DFT results

* gaseous BF2(NH2), name: aminodifluoroborane: binary-encounter-Bethe (BEB) theory on Hartree-Fock orbitals with an ωB97M-V threshold (remark: not checked against measurements) total electron ionization cross section at 100 eV 5.55 Å², total electron ionization cross section at 200 eV 4.97 Å², total electron ionization cross section at 500 eV 3.22 Å², total electron ionization cross section at 1000 eV 2.03 Å²
* amorphous SiO2 with 4.1 OH per nm², reaction Ru(acac)2(CO)2 → Ru(acac)2(CO)* + CO (Ru(acac)2(CO)2 = bis(acetylacetonato)dicarbonylruthenium) at a full inhibitor layer of acetic acid (bound by AcOH + OH* → C2H3O2* + H2O; 3.4 per nm²), less one molecule per cell,, 1.45 nm² cell, gas at 10 Pa: transition-state theory on HSE06-D3(BJ)//r2SCAN+rVV10 (remark: not checked against measurements; one patch of a glass that a learned potential made; the slab has a lower form; with estimated vibrations) base-10 logarithm of the unimolecular rate constant from the adsorbed state in s⁻¹ at 250 °C -7.9
* diamond cubic Si (Fd-3m, #227), B at a substitutional site adjacent to H in an interstitial position (B_Si–H_i), charge 0, C3v symmetry, atom: the defect's H, with 1 B and 1 Si as neighbours: r2SCAN largest principal self-force constant with all other atoms frozen 14.5 eV/Å², on-site force constant along the intermediate principal axis (all other atoms fixed) 0.54 eV/Å², minimum principal value of the onsite force-constant tensor Φii (all other atoms clamped) 0.53 eV/Å², harmonic zero-point energy difference (H minus D) 49 meV
* dissociative electron attachment to gas-phase GaCl2(NH2) forming NH2⁻ and GaCl2: r2SCAN-D4//ωB97X-D3(BJ) (remark: not checked against measurements) thermochemical onset at 0 K 2.93 eV
* regular Si-Si bond with added F near the interface of SiO2 on Si(001), 0.2 Å from interface 2 on the amorphous SiO2 side: TASK (remark: one site in one model; shallow levels aren't counted; the passivant doesn't stay bonded at the defect) equilibrium charge state at EF = E_VBM of Si 1 e, stable charge state at the Si CBM -1 e
* amorphous In-Ga mixed oxide with a molar In-to-Ga ratio of 2:1, Ga atom (with a share of the trapped electrons; neighbours O at 1.86, 1.89 and 1.90 Å; nearest metal In at 2.64 Å; 2.92 Å from the defect) at an O vacancy holding one H (charge -1; as H on metal; the missing O was bonded to 2 In and 1 Ga; nearest metals In at 1.8 Å, In at 2.2 Å, Ga at 2.9 Å, Ga at 3.2 Å and Ga at 3.2 Å): r2SCAN (remark: such values missed their lab check; a learned potential made the glass; it may ionize in a larger cell; metals trap two of the electrons, and in HSE06 such forms are almost never as stable as charge +1) C_Q(⁷¹Ga) -8.4 MHz, quadrupolar asymmetry parameter ηQ 0.49
* hydrogenated amorphous Si network (H12Si108) in which 10% of the atoms are H, reaction Si-H + H2 → Si-H + H2 of one molecule with one Si-H bond, at a 1.5 Å bond chosen as representative, where the Si under attack has one H neighbor at 1.50 Å and three Si at 2.38, 2.39 and 2.41 Å, and the leaving H is bound to 1 Si: transition-state theory on r2SCAN+rVV10 (remark: not checked against measurements; a learned potential made the glass; other bonds change too; no tunnelling or back reaction) log₁₀(k0/s⁻¹) at 25 °C, with the zero-point term absorbed into the prefactor k0 13.0, base-10 logarithm of the unimolecular rate constant in s⁻¹ for reaction of the pre-reactive complex at 400 °C -5.1, log₁₀(k0/s⁻¹) at 400 °C, with the zero-point term absorbed into the prefactor k0 12.3, base-10 logarithm of the unimolecular rate constant in s⁻¹ for reaction of the pre-reactive complex at 900 °C 2.0, log₁₀(k0/s⁻¹) at 900 °C, with the zero-point term absorbed into the prefactor k0 12.0
* monoclinic HfO2 (P21/c), In on Hf's site next to a vacancy of O, charge +2, spin 1/2, on the O site with 3 Hf at a mean 2.08 Å, about C1 symmetry, nucleus: Hf with 7 O at 2.04 to 2.26 Å, 4.56 Å from the atom with the most spin: r2SCAN on HSE06 geometries net spin within the atom's Voronoi cell 0.002 electrons
* rock-salt MgO, interstitial B (B_i) diffusion, path: the lowest for long-range travel, charge +3: r2SCAN (remark: not checked against measurements) lowest principal value of the elastic dipole difference, saddle point minus orientation-averaged ground state (positive = expansive) -7.0 eV, intermediate principal value of the saddle-point elastic dipole tensor relative to the orientation-averaged ground state (positive = expansive) 4.8 eV, largest principal value of the saddle-point elastic dipole tensor relative to the orientationally averaged ground-state dipole tensor (positive for lattice expansion) 20.6 eV
* pristine surface of amorphous InGaZnO4, C atom (bonded to H, 2 C and Mg; one of 2 alike) of intact adsorbed MgCp2, adsorbed at a surface density of 0.86 × 10¹⁴ per cm²: HSE06 ΔSCF on r2SCAN+rVV10 geometries (remark: not checked against measurements; one small patch, and a learned potential made the glass; partly dissociated, with a bond stretched by over 18%; at best metastable, as a reacted form is lower) ΔEB(C 1s) relative to C bound to H, 2 C and Mg in the free Mg(C5H5)2 molecule -0.38 eV
* WC-type ZrTe, relaxed using the r2SCAN functional: r2SCAN (remark: its Fermi surface is small, so slight doping could change this greatly) vF (Fermi-surface average) 3.39 ×10⁵ m/s
* non-crystalline In–Ga–Zn oxide with [In]:[Ga]:[Zn] = 4:1:1, O atom (bonded to 4 In; 3.72 Å from the defect) at interstitial H (charge -1; as H on metal; nearest metals In at 1.8 Å, In at 2.5 Å, In at 2.9 Å, Zn at 3.3 Å and Zn at 3.5 Å): HSE06 on r2SCAN geometries (remark: such values missed their lab check; a learned potential made the glass; usually not the lowest form at this charge; includes a lasting rearrangement of the glass) C_Q (e²qQ/h) of ¹⁷O 2.86 MHz
* amorphous In-Ga-Zn oxide (In:Ga:Zn = 2:1:1), O atom (bonded to 2 In, 1 Ga and 1 Zn at 1.85 to 2.33 Å), defect-free, quenched sample 5: r2SCAN with semicore states (remark: such values missed their lab check; a learned potential made the glass) C_Q (e²qQ/h) of ¹⁷O -1.77 MHz
* antipolar orthorhombic Pbca Hf0.5Zr0.5O2 with a germanium cation fraction of 25%, fully relaxed Hf12Zr12Ge8O64 supercell, one special quasi-random structure: LDA (remark: not checked against measurements) computed band gap Eg (counting any defect levels) 3.0 eV
* V_O+H complex in a-InGaO with In:Ga = 1:2, site-averaged value: HISS + transition-state theory with r2SCAN prefactors (remark: a learned potential made the glass; not checked against measurements) log10 of the jump rate in Hz at 100 °C, lowest-barrier H hop between metal neighbours, charge state +1 -7.4, log10 of the jump rate in Hz at 250 °C, lowest-barrier H hop between metal neighbours, charge state +1 -1.5, log10 of the jump rate in Hz at 400 °C, lowest-barrier H hop between metal neighbours, charge state +1 1.8
* elementary step CHCCH* → CHC* + CH* over the Si termination of hexagonal MoSi2(10-11): harmonic transition-state theory on RPBE//rev-vdW-DF2 log10 of the rate constant of the forward reaction in s⁻¹ at 200 °C -7.3, log10 of the rate constant of the forward reaction in s⁻¹ at 300 °C -3.7, log10 of the rate constant of the forward reaction in s⁻¹ at 400 °C -1.2, log₁₀(k_−1/s⁻¹), reverse step, per site with θ = 1 for each reacting adsorbate, T = 300 °C 0.2
* gaseous CoCl2(NCMe), name: (acetonitrile)dichlorocobalt: ωB97M-V//ωB97X-D3(BJ) contribution of cobalt 3d atomic orbitals to the molecular orbital that loses an electron on vertical ionization 79 %, contribution of chlorine 3p atomic orbitals to the molecular orbital that loses an electron on vertical ionization 16 %, contribution of cobalt 4s atomic orbitals to the molecular orbital that loses an electron on vertical ionization 4 %, √⟨r²⟩ of the orbital emptied upon vertical ionization 1.2 Å
* MgCu2 (Fd-3m, #227), relaxed using the r2SCAN functional: LAK + Boltzmann transport with a constant mean free path (remark: the same calculation in r2SCAN missed its lab check) ordinary low-field Hall coefficient RH at 295 K (negative for electrons) -1.59 ×10⁻¹⁰ m³/C
* reaction CHC* → CH* + C* on Co/Si-terminated CoSi(100) precovered with 12.8 Si per nm², surface cell area 1.17 nm²: rev-vdW-DF2 (remark: the barrier may be too high, as the path starts above the reactants' lowest state) stretched C–C distance of the dissociating bond in the transition state 2.30 Å, magnitude of the imaginary vibrational wavenumber at the saddle point, slab kept rigid 377 1/cm, Q_ads^TS (Bader, net) -3.31 e, zero-point energy correction to the forward activation energy -0.09 eV
* fluorinated α-Al2O3(0001) with 15.3×10¹⁴ F/cm², reaction Al* + F* + CH3OH(g) → Al(OCH3)* + HF(g) at a top Al atom (originally bonded to 3 O and 3 F), 1.37 nm² surface cell: rev-vdW-DF2//r2SCAN+rVV10 (remark: not checked against measurements) ΔE of ligand uptake 0.12 eV
* amorphous In-Ga mixed oxide with a molar In-to-Ga ratio of 1:1, O atom (bonded to 2 In and 2 Ga; 2.69 Å from the defect) at an O vacancy (charge 0; the missing O was bonded to 1 In and 3 Ga; nearest metals In at 1.5 Å, Ga at 1.6 Å, Ga at 2.7 Å, Ga at 2.7 Å and Ga at 3.1 Å): r2SCAN (remark: such values missed their lab check; a learned potential made the glass; includes a lasting rearrangement of the glass) C_Q (e²qQ/h) of ¹⁷O -3.06 MHz, quadrupolar asymmetry parameter ηQ 0.52
* second transition state in the aqueous cleavage of the Al-O bond of Al(OH)2(H2O)-OSi(OH)3 (a cluster model of a silicate of Al) by H3PO4, 3 further explicit waters, etchant at 1 mol/L, a path on which the metal first binds the new group; at this point: 2 H transfers: B3LYP-D4/C-PCM r(Al–O_leaving) 1.744 Å, imaginary frequency (absolute value) 700 1/cm
* Sb atom inserted into amorphous Al2O3, charge +3 e, most stable site in each amorphous cell, cell-averaged: r2SCAN (remark: this method missed its lab check; a learned potential made the glass) nearest-neighbour distance from Sb 1.99 Å
* La substituting for Hf in a stack of monoclinic HfO2(010) sandwiched between W(110) electrodes with 5.6 extra O atoms/nm², within the monoclinic HfO2 layer, d = 10.6 Å from the electrode's outermost plane, interface 2, 7 O neighbours, 9.4×10¹³ cm^-2: r2SCAN (remark: one site in one model; includes a wider rearrangement of the stack; not checked against measurements) formation energy E_form at the metal electrode's Fermi level (chemical potentials from dhcp La and hcp Hf) 1.24 eV
* Ge-doped 4H-SiC (P6₃mc, 1.56% of Si sites substituted, 7.6×10²⁰ cm⁻³), ordered array of neutral impurities on hexagonal (h) sites, 4 nearest-neighbor C, pure host's r2SCAN lattice, local symmetry 3m, spin-orbit coupling neglected: HSE06 on r2SCAN geometries (remark: not checked against measurements; another form is close in energy, and other methods may prefer it) cell volume times rms matrix element of the dopant potential between conduction states separated by 1.18 Å⁻¹ and lying 0.00 eV from the band edge 5 eV Å³
* SiMe3(OH) adsorbed on TiN(111), with a full layer of NH in the places of the next N, intact molecule, surface coverage 1.08 nm^-2: r2SCAN+rVV10 (remark: an idealized termination) net Bader charge of the adsorbate -0.02 e, change in surface work function due to the adsorbate 0.34 eV
* rutile TiO2 with 1 Ti replaced by Be and 2 by Ta in a supercell of 8 formula units, stress-free Cm structure, most stable atomic arrangement found, ideal rutile cell setting (a ≤ b): LDA (remark: not checked against measurements; the rutile cell is partly reconstructed) lattice parameter along the a axis 4.574 Å, b-axis length 4.697 Å, unit-cell dimension c 2.914 Å, V/f.u. 31.30 Å3
* Pt2Si (I4/mmm, #139), V_Pt–V_Si complex: PBEsol + transition-state theory with r2SCAN vibrations (remark: the same calculation in r2SCAN missed its lab check on diffusion in compounds) lg D of the defect itself, ⊥ c, 300 °C, D in cm² s⁻¹ -11.2
* the gas-phase dissociative ionization e⁻ + ZnCl(NMe2) → Zn(NMe2) + Cl⁺ + 2 e⁻: PBE0-D3(BJ)//ωB97X-D3(BJ) (remark: not checked against measurements) thermochemical onset at 0 K 17.50 eV
* amorphous form of AlF3, reaction Al* + F* + H(Me2amd)(g) → Al(Me2amd)* + HF(g) (Me2amd = N,N'-dimethylacetamidinate) at a top Al atom (originally bonded to 5 F), 1.39 nm² surface cell: HSE06-D3(BJ)//r2SCAN+rVV10 (remark: not checked against measurements; one site of one small amorphous model) ΔE of ligand uptake -0.06 eV
* lone nickel atom on a free-standing one-layer 1H-WS2 membrane with one vacant S column (two S atoms missing): RPBE on r2SCAN+rVV10 geometries (remark: the same calculation in r2SCAN+rVV10 missed its lab check) binding energy at the most stable site, relative to the free atom (positive = bound) 3.36 eV, ΔETS for atom permeation, referenced to the gas-phase atom -0.32 eV, energy at the global minimum site vs. adatom on the pristine sheet -0.99 eV, transition-state energy for passing through the sheet, relative to an adatom on the pristine sheet 2.05 eV
* freestanding SnO2 thin film with (110) surfaces and 4 cation layers derived from the orthorhombic α-PbO2-type structure (Pbcn), Miller indices referred to a 4.7 × 5.7 × 5.2 Å cell, clean surface: r2SCAN+rVV10 (remark: not checked against measurements) mean surface M–(μ_2-O) bond distance 2.00 Å, average Bader charge of 2-fold coordinated surface O -1.19 e, mean surface M–(μ_3-O) bond distance 2.06 Å, average Bader charge of 3-fold coordinated surface O -1.27 e